Calculations on a H vacancy (VH) in beryllium hypophosphite (P4_12_12) (on the 8b lattice site at 0.01, 0.16, 0.19) with r2SCAN+rVV10 with HSE06 band edges yield a transition level ε(+1/-1) measured from the VBM of 4.00 eV and a transition level ε(+1/-1) measured down from the CBM of 3.52 eV.